First-principles data

We ran r2SCAN on an O atom (bonded to 3 In and 1 Ga; 3.80 Å from the defect) at interstitial H (charge -1; as H on metal; nearest metals Zn at 1.6 Å, In at 2.0 Å, In at 2.7 Å, Ga at 3.1 Å and In at 3.4 Å) in In-Ga-Zn oxide (amorphous, 3:1:1 metal atomic ratio) (remark: not checked against measurements; a learned potential made the glass; usually not the lowest form at this charge; without the cell's charged background, about 0.2 eV higher per unit of positive charge; with the core hole its sign may differ) and found that its initial-state O 1s core-level shift (CLS) from the mean O binding energy in the defect-free film is -0.66 eV and its initial-state O 1s core-level binding energy shift relative to the same atom in the defect-free structure is -0.47 eV. When an O atom (bonded to 3 Ga; 3.88 Å from the defect) at an O vacancy (charge +2; the missing O was bonded to 3 Ga; nearest metals Ga at 2.4 Å, Ga at 2.7 Å, Ga at 2.8 Å, Ga at 3.0 Å and Ga at 3.0 Å) in amorphous-phase Ga2O3 is calculated with r2SCAN (remark: not checked against measurements; a learned potential made the glass; without the cell's charged background, about 0.2 eV higher per unit of positive charge; with the core hole its sign may differ), the initial-state O 1s core-level shift (CLS) from the mean O binding energy in the defect-free film is 0.36 eV and the initial-state O 1s core-level binding energy shift relative to the same atom in the defect-free structure is 0.17 eV. When an O atom (bonded to 2 In and 2 Zn; 3.72 Å from the defect) at an O vacancy (charge +2; the missing O was bonded to 2 In and 1 Zn; nearest metals Zn at 1.5 Å, In at 2.1 Å, Zn at 2.7 Å, In at 2.9 Å and Zn at 3.1 Å) in amorphous indium zinc oxide with an atomic In:Zn ratio of 2:1 is calculated with r2SCAN (remark: not checked against measurements; a learned potential made the glass; without the cell's charged background, about 0.2 eV higher per unit of positive charge; with the core hole its sign may differ), the initial-state O 1s core-level shift (CLS) from the mean O binding energy in the defect-free film is -0.34 eV and the initial-state O 1s core-level binding energy shift relative to the same atom in the defect-free structure is -0.15 eV. When an O atom (bonded to 2 In and 1 Zn; 3.59 Å from the defect) at an O vacancy with one H 2.2 Å away (charge -1; as H on metal; the missing O was bonded to 1 In, 1 Ga and 2 Zn; the metals nearest to the vacant site are Ga at 1.7 Å, Zn at 1.8 Å, Zn at 2.3 Å, In at 2.4 Å and Zn at 2.9 Å) in amorphous phase of InGaZnO4 (3 K/ps quench) is calculated with r2SCAN (remark: not checked against measurements; a learned potential made the glass; metals trap two of the electrons, and in HSE06 such forms are almost never as stable as charge +1; without the cell's charged background, about 0.2 eV higher per unit of positive charge; with the core hole its sign may differ), the initial-state O 1s core-level shift (CLS) from the mean O binding energy in the defect-free film is -0.61 eV and the initial-state O 1s core-level binding energy shift relative to the same atom in the defect-free structure is -0.19 eV. When an O atom (bonded to 1 In, 1 Ga and 1 Zn; 3.81 Å from the defect) at interstitial H (charge -1; as a hydroxyl; nearest metals Zn at 2.4 Å, Zn at 2.5 Å, Zn at 2.5 Å, Ga at 2.5 Å and Zn at 2.9 Å) in amorphous In-Ga-Zn oxide (In:Ga:Zn = 1:1:2) is calculated with r2SCAN (remark: not checked against measurements; a learned potential made the glass; it may ionize in a larger cell; metals trap two of the electrons, and in HSE06 such forms are almost never as stable as charge +1; without the cell's charged background, about 0.2 eV higher per unit of positive charge; with the core hole its sign may differ), the initial-state O 1s core-level shift (CLS) from the mean O binding energy in the defect-free film is -0.16 eV and the initial-state O 1s core-level binding energy shift relative to the same atom in the defect-free structure is 0.01 eV. When an O atom (bonded to 2 In and 1 Ga; 3.15 Å from the defect) at interstitial H (charge -1; as H on metal; nearest metals In at 1.8 Å, In at 2.0 Å, Ga at 2.7 Å, Ga at 2.9 Å and Ga at 3.0 Å) in amorphous indium gallium oxide with an atomic In:Ga ratio of 1:2 is calculated with r2SCAN (remark: not checked against measurements; a learned potential made the glass; usually not the lowest form at this charge; without the cell's charged background, about 0.2 eV higher per unit of positive charge; with the core hole its sign may differ), the initial-state O 1s core-level shift (CLS) from the mean O binding energy in the defect-free film is -0.75 eV and the initial-state O 1s core-level binding energy shift relative to the same atom in the defect-free structure is -0.14 eV. We ran r2SCAN on an O atom (bonded to 1 Ga and 3 Zn; 3.46 Å from the defect) at interstitial H (charge -1; as H on metal; nearest metals Zn at 1.7 Å, Ga at 1.8 Å, Zn at 2.6 Å, Ga at 2.7 Å and Zn at 2.7 Å) in amorphous gallium zinc oxide with an atomic Ga:Zn ratio of 1:1 (remark: not checked against measurements; a learned potential made the glass; usually not the lowest form at this charge; without the cell's charged background, about 0.2 eV higher per unit of positive charge; with the core hole its sign may differ) and found that its initial-state O 1s core-level shift (CLS) from the mean O binding energy in the defect-free film is 0.27 eV and its initial-state O 1s core-level binding energy shift relative to the same atom in the defect-free structure is 0.11 eV. When an O atom (bonded to 1 In and 2 Ga; 2.81 Å from the defect) at an O vacancy (charge 0; the missing O was bonded to 3 Ga; nearest metals Ga at 1.5 Å, Ga at 1.6 Å, Ga at 2.6 Å, Ga at 3.5 Å and Zn at 3.5 Å) in In-Ga-Zn oxide (amorphous, 1:4:1 metal atomic ratio) is calculated with r2SCAN (remark: not checked against measurements; a learned potential made the glass; with the core hole its sign may differ), the initial-state O 1s core-level shift (CLS) from the mean O binding energy in the defect-free film is -0.08 eV and the initial-state O 1s core-level binding energy shift relative to the same atom in the defect-free structure is 0.62 eV. When an O atom (bonded to 2 In and 2 Zn; 3.46 Å from the defect) at an O vacancy holding one H (charge -1; as H on metal; the missing O was bonded to 2 In and 2 Zn; nearest metals Zn at 1.7 Å, In at 1.8 Å, Zn at 2.0 Å, In at 2.4 Å and In at 3.5 Å) in In-Ga-Zn oxide (amorphous, 2:1:3 metal atomic ratio) is calculated with r2SCAN (remark: not checked against measurements; a learned potential made the glass; it may ionize in a larger cell; metals trap two of the electrons, and in HSE06 such forms are almost never as stable as charge +1; without the cell's charged background, about 0.2 eV higher per unit of positive charge; with the core hole its sign may differ), the initial-state O 1s core-level shift (CLS) from the mean O binding energy in the defect-free film is -0.62 eV and the initial-state O 1s core-level binding energy shift relative to the same atom in the defect-free structure is -0.15 eV. We ran r2SCAN on an O atom (bonded to 3 In and 1 Zn; 3.05 Å from the defect) at interstitial H (charge -1; as H on metal; nearest metals Zn at 1.7 Å, In at 1.8 Å, In at 2.6 Å, In at 3.3 Å and Ga at 3.7 Å) in amorphous In-Ga-Zn oxide (In:Ga:Zn = 3:2:1) (remark: not checked against measurements; a learned potential made the glass; usually not the lowest form at this charge; without the cell's charged background, about 0.2 eV higher per unit of positive charge; with the core hole its sign may differ) and found that its initial-state O 1s core-level shift (CLS) from the mean O binding energy in the defect-free film is 0.20 eV and its initial-state O 1s core-level binding energy shift relative to the same atom in the defect-free structure is -0.05 eV. When an O atom (bonded to 2 In and 2 Zn; 3.34 Å from the defect) at interstitial H (charge +1; as a hydroxyl; nearest metals Zn at 2.2 Å, Zn at 2.4 Å, Zn at 2.5 Å, Zn at 2.6 Å and Zn at 3.0 Å) in amorphous indium zinc oxide with an atomic In:Zn ratio of 1:5 is calculated with r2SCAN (remark: not checked against measurements; a learned potential made the glass; includes a lasting rearrangement of the glass; without the cell's charged background, about 0.2 eV higher per unit of positive charge; with the core hole its sign may differ), the initial-state O 1s core-level shift (CLS) from the mean O binding energy in the defect-free film is -0.73 eV and the initial-state O 1s core-level binding energy shift relative to the same atom in the defect-free structure is 0.00 eV. We ran r2SCAN on an O atom (bonded to 2 Ga and 1 Zn; 2.87 Å from the defect) at an O vacancy holding two H (charge 0; as two H on metals; the missing O was bonded to 1 Ga and 3 Zn; nearest metals Zn at 2.0 Å, Ga at 2.2 Å, Zn at 2.3 Å, Zn at 2.3 Å and Ga at 3.3 Å) in amorphous Ga-Zn oxide (Ga:Zn = 1:2) (remark: not checked against measurements; a learned potential made the glass; with the core hole its sign may differ) and found that its initial-state O 1s core-level shift (CLS) from the mean O binding energy in the defect-free film is -0.05 eV and its initial-state O 1s core-level binding energy shift relative to the same atom in the defect-free structure is -0.15 eV. When an O atom (bonded to 3 Ga; 3.52 Å from the defect) at an O vacancy holding two H (charge +2; as one H on metal and a hydroxyl; the missing O was bonded to 3 Ga; nearest metals Ga at 1.9 Å, Ga at 1.9 Å, Ga at 3.1 Å, Ga at 3.8 Å and Ga at 3.9 Å) in amorphous indium gallium oxide with an atomic In:Ga ratio of 1:5 is calculated with r2SCAN (remark: not checked against measurements; a learned potential made the glass; without the cell's charged background, about 0.2 eV higher per unit of positive charge; with the core hole its sign may differ), the initial-state O 1s core-level shift (CLS) from the mean O binding energy in the defect-free film is 0.26 eV and the initial-state O 1s core-level binding energy shift relative to the same atom in the defect-free structure is 0.16 eV. We ran r2SCAN on an O atom (bonded to 2 In and 2 Zn; 3.35 Å from the defect) at an O vacancy holding one H (charge -1; as H on metal; the missing O was bonded to 2 In and 2 Zn; nearest metals In at 1.7 Å, In at 2.0 Å, Zn at 2.3 Å, Zn at 2.9 Å and Ga at 3.6 Å) in amorphous In-Ga-Zn oxide (In:Ga:Zn = 5:1:3) (remark: not checked against measurements; a learned potential made the glass; it may ionize in a larger cell; metals trap two of the electrons, and in HSE06 such forms are almost never as stable as charge +1; without the cell's charged background, about 0.2 eV higher per unit of positive charge; with the core hole its sign may differ) and found that its initial-state O 1s core-level shift (CLS) from the mean O binding energy in the defect-free film is 0.14 eV and its initial-state O 1s core-level binding energy shift relative to the same atom in the defect-free structure is -0.06 eV. We ran r2SCAN on an O atom (bonded to 1 In and 3 Zn; 3.22 Å from the defect) at an O vacancy (charge +2; the missing O was bonded to 2 In and 2 Zn; nearest metals Zn at 1.7 Å, In at 2.2 Å, In at 2.3 Å, Zn at 2.9 Å and Zn at 3.2 Å) in amorphous In-Zn oxide (In:Zn = 1:2) (remark: not checked against measurements; a learned potential made the glass; without the cell's charged background, about 0.2 eV higher per unit of positive charge; with the core hole its sign may differ) and found that its initial-state O 1s core-level shift (CLS) from the mean O binding energy in the defect-free film is -0.01 eV and its initial-state O 1s core-level binding energy shift relative to the same atom in the defect-free structure is 0.10 eV. When an O atom (bonded to 3 In; 3.00 Å from the defect) at an O vacancy (charge +2; the missing O was bonded to 2 In and 1 Zn; nearest metals In at 2.3 Å, Zn at 2.4 Å, In at 2.6 Å, Zn at 2.9 Å and In at 3.1 Å) in In-Ga-Zn oxide (amorphous, 4:1:1 metal atomic ratio) is calculated with r2SCAN (remark: not checked against measurements; a learned potential made the glass; without the cell's charged background, about 0.2 eV higher per unit of positive charge; with the core hole its sign may differ), the initial-state O 1s core-level shift (CLS) from the mean O binding energy in the defect-free film is 0.06 eV and the initial-state O 1s core-level binding energy shift relative to the same atom in the defect-free structure is 0.33 eV. We ran r2SCAN on an O atom (bonded to 4 In; 3.85 Å from the defect) at interstitial H (charge +1; as a hydroxyl; nearest metals In at 2.4 Å, In at 2.7 Å, In at 2.8 Å, In at 2.9 Å and In at 3.7 Å) in amorphous In2O3 (remark: not checked against measurements; a learned potential made the glass; without the cell's charged background, about 0.2 eV higher per unit of positive charge; with the core hole its sign may differ) and found that its initial-state O 1s core-level shift (CLS) from the mean O binding energy in the defect-free film is -0.22 eV and its initial-state O 1s core-level binding energy shift relative to the same atom in the defect-free structure is 0.11 eV. We ran r2SCAN on an O atom (bonded to 2 Ga and 1 Zn; 3.84 Å from the defect) at an O vacancy (charge +2; the missing O was bonded to 2 Ga and 1 Zn; nearest metals Ga at 1.9 Å, Zn at 2.6 Å, Ga at 2.6 Å, Ga at 3.3 Å and Zn at 3.4 Å) in amorphous In-Ga-Zn oxide (In:Ga:Zn = 1:3:2) (remark: not checked against measurements; a learned potential made the glass; without the cell's charged background, about 0.2 eV higher per unit of positive charge; with the core hole its sign may differ) and found that its initial-state O 1s core-level shift (CLS) from the mean O binding energy in the defect-free film is -0.12 eV and its initial-state O 1s core-level binding energy shift relative to the same atom in the defect-free structure is -0.14 eV. We ran r2SCAN on an O atom (bonded to 2 In and 1 Ga; 3.94 Å from the defect) at interstitial H (charge +1; as a hydroxyl; nearest metals Ga at 2.5 Å, In at 2.7 Å, In at 2.7 Å, Ga at 2.8 Å and In at 3.1 Å) in amorphous indium gallium oxide with an atomic In:Ga ratio of 1:1 (remark: not checked against measurements; a learned potential made the glass; without the cell's charged background, about 0.2 eV higher per unit of positive charge; with the core hole its sign may differ) and found that its initial-state O 1s core-level shift (CLS) from the mean O binding energy in the defect-free film is -0.51 eV and its initial-state O 1s core-level binding energy shift relative to the same atom in the defect-free structure is 0.23 eV. When an O atom (bonded to 2 Ga and 1 Zn; 3.75 Å from the defect) at an O vacancy (charge 0; the missing O was bonded to 3 Ga; nearest metals Ga at 1.5 Å, Ga at 1.8 Å, Ga at 2.4 Å, Zn at 3.2 Å and Ga at 3.5 Å) in amorphous gallium zinc oxide with an atomic Ga:Zn ratio of 5:1 is calculated with r2SCAN (remark: not checked against measurements; a learned potential made the glass; with the core hole its sign may differ), the initial-state O 1s core-level shift (CLS) from the mean O binding energy in the defect-free film is 0.28 eV and the initial-state O 1s core-level binding energy shift relative to the same atom in the defect-free structure is 0.37 eV. When an O atom (bonded to 3 Ga and 1 Zn; to 2 Ga and 1 Zn without the defect; 3.95 Å from the defect) at an O vacancy (charge +2; the missing O was bonded to 2 Ga and 1 Zn; nearest metals Ga at 2.0 Å, Ga at 2.3 Å, Zn at 2.5 Å, Ga at 3.1 Å and Ga at 3.4 Å) in amorphous Ga-Zn oxide (Ga:Zn = 2:1) is calculated with r2SCAN (remark: not checked against measurements; a learned potential made the glass; includes a lasting rearrangement of the glass; without the cell's charged background, about 0.2 eV higher per unit of positive charge; with the core hole its sign may differ), the initial-state O 1s core-level shift (CLS) from the mean O binding energy in the defect-free film is 0.68 eV and the initial-state O 1s core-level binding energy shift relative to the same atom in the defect-free structure is -0.20 eV. When an O atom (bonded to 3 Ga; 3.02 Å from the defect) at an O vacancy (charge +2; the missing O was bonded to 1 In and 2 Ga; nearest metals Ga at 2.1 Å, Ga at 2.3 Å, In at 3.2 Å, In at 3.4 Å and Ga at 3.5 Å) in amorphous In-Ga-Zn oxide (In:Ga:Zn = 1:2:1) is calculated with r2SCAN (remark: not checked against measurements; a learned potential made the glass; the structure isn't a minimum in HSE06; includes a lasting rearrangement of the glass; without the cell's charged background, about 0.2 eV higher per unit of positive charge; with the core hole its sign may differ), the initial-state O 1s core-level shift (CLS) from the mean O binding energy in the defect-free film is 0.39 eV and the initial-state O 1s core-level binding energy shift relative to the same atom in the defect-free structure is 0.43 eV. We ran r2SCAN on an O atom (bonded to 1 In, 1 Ga and 2 Zn; 3.87 Å from the defect) at an O vacancy holding one H (charge -1; as H on metal; the missing O was bonded to 1 In, 1 Ga and 1 Zn; nearest metals Ga at 1.8 Å, Zn at 1.9 Å, Zn at 2.5 Å, In at 2.7 Å and Ga at 3.6 Å) in In-Ga-Zn oxide (amorphous, 2:1:2 metal atomic ratio) (remark: not checked against measurements; a learned potential made the glass; it may ionize in a larger cell; metals trap two of the electrons, and in HSE06 such forms are almost never as stable as charge +1; without the cell's charged background, about 0.2 eV higher per unit of positive charge; with the core hole its sign may differ) and found that its initial-state O 1s core-level shift (CLS) from the mean O binding energy in the defect-free film is 0.70 eV and its initial-state O 1s core-level binding energy shift relative to the same atom in the defect-free structure is -0.20 eV. We ran r2SCAN on an O atom (bonded to 4 In; 3.76 Å from the defect) at an O vacancy (charge +2; the missing O was bonded to 1 In and 2 Zn; nearest metals Zn at 2.0 Å, Zn at 2.1 Å, In at 2.3 Å, Zn at 3.2 Å and In at 3.6 Å) in amorphous indium zinc oxide with an atomic In:Zn ratio of 5:1 (remark: not checked against measurements; a learned potential made the glass; without the cell's charged background, about 0.2 eV higher per unit of positive charge; with the core hole its sign may differ) and found that its initial-state O 1s core-level shift (CLS) from the mean O binding energy in the defect-free film is 0.58 eV and its initial-state O 1s core-level binding energy shift relative to the same atom in the defect-free structure is 0.03 eV. We ran r2SCAN on an O atom (bonded to 2 In and 1 Ga; 3.62 Å from the defect) at interstitial H (charge -1; as H on metal; nearest metals In at 1.9 Å, In at 1.9 Å, In at 2.4 Å, In at 3.1 Å and In at 3.2 Å) in amorphous indium gallium oxide with an atomic In:Ga ratio of 3:1 (remark: not checked against measurements; a learned potential made the glass; usually not the lowest form at this charge; without the cell's charged background, about 0.2 eV higher per unit of positive charge; with the core hole its sign may differ) and found that its initial-state O 1s core-level shift (CLS) from the mean O binding energy in the defect-free film is -0.45 eV and its initial-state O 1s core-level binding energy shift relative to the same atom in the defect-free structure is -0.01 eV. We ran r2SCAN on an O atom (bonded to 1 In and 3 Zn; 2.89 Å from the defect) at an O vacancy holding two H (charge 0; as two H on metals; the missing O was bonded to 4 Zn; nearest metals Zn at 1.7 Å, Zn at 2.0 Å, Zn at 2.5 Å, Zn at 3.1 Å and Zn at 3.4 Å) in amorphous indium zinc oxide with an atomic In:Zn ratio of 1:3 (remark: not checked against measurements; a learned potential made the glass; includes a lasting rearrangement of the glass; with the core hole its sign may differ) and found that its initial-state O 1s core-level shift (CLS) from the mean O binding energy in the defect-free film is -0.19 eV and its initial-state O 1s core-level binding energy shift relative to the same atom in the defect-free structure is 0.09 eV. We ran r2SCAN on an O atom (bonded to 1 In, 1 Ga and 2 Zn; 2.92 Å from the defect) at an O vacancy holding one H (charge -1; as H on metal; the missing O was bonded to 1 Ga and 3 Zn; nearest metals Ga at 1.8 Å, Zn at 2.0 Å, Zn at 2.0 Å, Zn at 2.6 Å and In at 3.3 Å) in In-Ga-Zn oxide (amorphous, 1:3:6 metal atomic ratio) (remark: not checked against measurements; a learned potential made the glass; it may ionize in a larger cell; metals trap two of the electrons, and in HSE06 such forms are almost never as stable as charge +1; without the cell's charged background, about 0.2 eV higher per unit of positive charge; with the core hole its sign may differ) and found that its initial-state O 1s core-level shift (CLS) from the mean O binding energy in the defect-free film is 0.46 eV and its initial-state O 1s core-level binding energy shift relative to the same atom in the defect-free structure is 0.37 eV. When an O atom (bonded to 4 In; 3.41 Å from the defect) (the higher in shift of 2 such) at an O vacancy (charge +2; the missing O was bonded to 2 In and 1 Zn; nearest metals Zn at 2.2 Å, In at 2.3 Å, In at 2.9 Å, Ga at 3.0 Å and In at 3.6 Å) in In-Ga-Zn oxide (amorphous, 10:1:1 metal atomic ratio) is calculated with r2SCAN (remark: not checked against measurements; a learned potential made the glass; without the cell's charged background, about 0.2 eV higher per unit of positive charge; with the core hole its sign may differ), the initial-state O 1s core-level shift (CLS) from the mean O binding energy in the defect-free film is 0.41 eV and the initial-state O 1s core-level binding energy shift relative to the same atom in the defect-free structure is 0.16 eV. We ran r2SCAN on an O atom (bonded to 4 Zn; 3.24 Å from the defect) at an O vacancy (charge 0; the missing O was bonded to 4 Zn; nearest metals Zn at 1.6 Å, Zn at 1.7 Å, Zn at 1.7 Å, Zn at 2.0 Å and Zn at 3.1 Å) in amorphous gallium zinc oxide with an atomic Ga:Zn ratio of 1:5 (remark: not checked against measurements; a learned potential made the glass; with the core hole its sign may differ) and found that its initial-state O 1s core-level shift (CLS) from the mean O binding energy in the defect-free film is 0.03 eV and its initial-state O 1s core-level binding energy shift relative to the same atom in the defect-free structure is 0.02 eV. When an O atom (bonded to 1 In, 1 Ga and 1 Zn; 1.85 Å from the defect) at interstitial H (charge -1; as a hydroxyl; nearest metals Ga at 2.4 Å, Ga at 2.8 Å, Zn at 2.8 Å, In at 2.9 Å and In at 3.1 Å) in In-Ga-Zn oxide (amorphous, 2:3:1 metal atomic ratio) is calculated with r2SCAN (remark: not checked against measurements; a learned potential made the glass; it may ionize in a larger cell; metals trap two of the electrons, and in HSE06 such forms are almost never as stable as charge +1; includes a lasting rearrangement of the glass; without the cell's charged background, about 0.2 eV higher per unit of positive charge; with the core hole its sign may differ), the initial-state O 1s core-level shift (CLS) from the mean O binding energy in the defect-free film is -0.12 eV and the initial-state O 1s core-level binding energy shift relative to the same atom in the defect-free structure is 0.54 eV. We ran r2SCAN on an O atom (bonded to 3 In; to 4 In without the defect; 3.27 Å from the defect) at interstitial H (charge -1; as a hydroxyl; nearest metals Zn at 2.3 Å, Zn at 2.5 Å, In at 2.8 Å, Zn at 3.3 Å and In at 3.3 Å) in amorphous indium zinc oxide with an atomic In:Zn ratio of 1:1 (remark: not checked against measurements; a learned potential made the glass; it may ionize in a larger cell; metals trap two of the electrons, and in HSE06 such forms are almost never as stable as charge +1; without the cell's charged background, about 0.2 eV higher per unit of positive charge; with the core hole its sign may differ) and found that its initial-state O 1s core-level shift (CLS) from the mean O binding energy in the defect-free film is -0.24 eV and its initial-state O 1s core-level binding energy shift relative to the same atom in the defect-free structure is -0.43 eV. When an O atom (bonded to 3 In and 1 Ga; 2.61 Å from the defect) at an O vacancy holding one H (charge +1; as H on metal; the missing O was bonded to 1 In, 2 Ga and 1 Zn; nearest metals Ga at 1.8 Å, Zn at 1.8 Å, In at 2.2 Å, Ga at 2.9 Å and In at 3.7 Å) in In-Ga-Zn oxide (amorphous, 2:1:1 metal atomic ratio) is calculated with r2SCAN (remark: not checked against measurements; a learned potential made the glass; without the cell's charged background, about 0.2 eV higher per unit of positive charge; with the core hole its sign may differ), the initial-state O 1s core-level shift (CLS) from the mean O binding energy in the defect-free film is 1.00 eV and the initial-state O 1s core-level binding energy shift relative to the same atom in the defect-free structure is -0.09 eV.